Calculated properties

compound & case & theory & remark & result \\
\hline
unimolecular decomposition of HOCO(g) to C(OH)(g) and O(g) & parent molecule: hydroxyformyl radical & B2GP-PLYP-D3(BJ)//ωB97X-D3(BJ) & not checked against measurements & energy required to break the bond at T = 0 K 6.56 eV \\
the aqueous equilibrium [Ir(NH3)2(H2O)4]³⁺ + NH3 ⇌ [Ir(NH3)3(H2O)3]³⁺ + H2O & - & PBE0-D3(BJ)/SMD//B3LYP-D4 with 12 explicit outer waters & the same calculation in ωB97M-V/SMD missed its lab check; the method's mean absolute error on like measurements is 2.2 log units & decadic logarithm of the complexation constant at 25 °C 11.8 \\
unpassivated silicon (100) in the p(2×2) tilted-dimer structure & intact adsorbed AlMe2Cl, adsorption density 0.85 nm⁻² & r2SCAN on r2SCAN+rVV10 geometries & partly dissociated, with a bond stretched by over 18%; at best metastable, as a reacted form is lower & vacuum level with the adsorbate relative to that of the adsorbate-free surface -0.12 eV \\
clean AlN(0001) 2x2, Al adatom model & reaction C3H8(g) → CH(CH3)2* + H* (dissociative adsorption; CH(CH3)2 goes to the Al rest atom and H to the Al adatom) at an adatom and the nearest rest atom (bare Al and bare Al), surface cell area 1.00 nm² & RPBE//r2SCAN+rVV10 & r2SCAN+rVV10 missed its lab check on barriers & forward reaction barrier from the adsorbed state 1.63 eV; transition state energy with respect to the isolated reactants 1.70 eV; activation energy for the back reaction 1.19 eV; energetic span of the reaction path (largest rise from any state to a later one) 1.70 eV \\
surface reaction CH$_2$C(C)CH$_2$(a) → CH$_2$CCH$_2$(a) + C(a) over Al-terminated CuAl$_2$(001) (θ phase) & - & harmonic transition-state theory on RPBE//rev-vdW-DF2 & the surface itself rearranges; the saddle has no imaginary mode on a rigid slab; a much lower path may exist & log10 of the rate constant of the forward reaction in s⁻¹ at 200 °C -7.2; log10 of the rate constant of the forward reaction in s⁻¹ at 300 °C -3.7; log10 of the rate constant of the forward reaction in s⁻¹ at 400 °C -1.1 \\
one Au atom on suspended single-layer 1H-MoS$_2$ with one O substituting for S on the upper side & relaxed adsorption configuration, approached from below & r2SCAN+rVV10 & - & net atomic charge of Au from Bader analysis -0.06 e; Hirshfeld-partitioned spin magnetization on Au 0.65 μ_B; M$_{tot}$ 1 μ_B; shortest Au–S interatomic distance 2.31 Å \\
clean Cu(111) surface after uptake of 1.5 I atoms/nm² & removal of one surface atom as Cu(g), surface unit cell of 0.66 nm² & RPBE//r2SCAN+rVV10 & not checked against measurements; an upper bound & E$_{rem}$, lowest value among the sites found, any ligands sourced from the surface 3.48 eV \\
P-substituted Σ5 (210)[001] STGB (Ni site) of CsCl-type NiAl & 1.36 solute atoms/nm² & PBEsol + Landauer transport & the same calculation in r2SCAN missed its lab check on pure metals' clean boundaries; may not be converged & Δγ$_{GB}$ (specific resistance change from the clean GB) 0.197 fΩ m²; specific resistance 0.980 fΩ m²; electron reflection coefficient R (mean) 50.1 %; areal Landauer conductance 0.5107 ×10¹⁵ S/m² \\
the gas-phase dissociation RuCp⁺ → Ru + Cp⁺ & - & ωB97M-V//ωB97X-D3(BJ) & not checked against measurements; an atom's spin-orbit lowering may be too small & ΔE$_{diss}$(0 K) 5.91 eV \\
amorphous Al$_2$O$_3$ with 7.2×10¹⁴ OH/cm² & reaction [C8H17S]* + Mo(CO)6 → [C8H17S]Mo(CO)5* + CO at a full inhibitor layer of 1-octanethiol (bound by OctSH + OH* → C8H17S* + H2O; 4.5 per nm²), 1.11 nm² surface unit cell & optB88-vdW//r2SCAN+rVV10 & not checked against measurements; a higher saddle may lie on the way; an unconfirmed saddle; one patch of a glass that a learned potential made; the slab has a lower form & TS energy relative to separated reactants 1.94 eV; transition-state energy relative to the adsorbed state 2.56 eV \\
a-SiO$_2$ surface at a coverage of 4.1 OH/nm² & band of the torsion of OH bonded to Si (one mode per cell) at the reacting site after the step O-H* + SiH3(NiPr2) → O-SiH3* + HNiPr2, 1.5 nm² supercell & PBEsol & such values missed their lab check in r2SCAN+rVV10; one small patch, and a learned potential made the glass; the product may have lower forms; less sure, as it couples to atoms that were held & harmonic normal-mode frequency 586 1/cm \\
a-In-Zn-O (cation ratio In:Zn = 1:1) & Zn atom (bonded to 4 O; 3.20 Å from the defect) at an O vacancy (charge +2; the missing O was bonded to 2 In and 2 Zn; nearest metals Zn at 2.1 Å, In at 2.3 Å, In at 2.5 Å, Zn at 3.0 Å and Zn at 3.1 Å) & r2SCAN & not checked against measurements; a learned potential made the glass; without the cell's charged background, about 0.2 eV higher per unit of positive charge; with the core hole its sign may differ & initial-state contribution to the Zn 1s binding energy shift from the average over Zn atoms in the defect-free film 0.08 eV; Zn 1s BE shift (initial state only, same atom, defective minus pristine) 0.01 eV \\